First-principles data

Crystal & Symmetry & Case & Functional & Result \\
\hline
Rb$_{2}$In$_{2}$SiGe$_{3}$O$_{12}$ & P1 & - & SevenNet-0 (machine-learned potential) & compression modulus 87 GPa \\
InGa$_{2}$AuAs$_{4}$ & Pmm2 & - & MACE-MPA-0 (machine-learned potential) & ΔE$_{f}$ -0.14 eV/atom \\
Hf$_{4}$ZnInN$_{2}$ & P$\bar{6}$m2 & - & SevenNet-0 (machine-learned potential) & cell volume per atom 16.3 Å³ per atom \\
ScInN2 & R-3m & - & mBJ & calculated E$_{g}$ (direct) 3.694 eV \\
Nb$_{5}$Al & Cmmm & - & r2SCAN+D3(BJ)-ATM & ΔE$_{f}$ -0.13 eV/atom \\
TiIrBi & F$\bar{4}$3m & at 2 GPa & HISS & lowest zone-center optical phonon frequency (negative if imaginary) 177.9 cm-1 \\
Y$_{2}$VPt$_{3}$ & R$\bar{3}$m & - & DFT-HSE06 & magnetic moment per atom 0.50 μ_B/atom \\
MgZnIn & P-62m & on the lattice of MgZnAl & WC & N(E) within ~0.2 eV of E$_{F}$ 0.335 states/eV per atom \\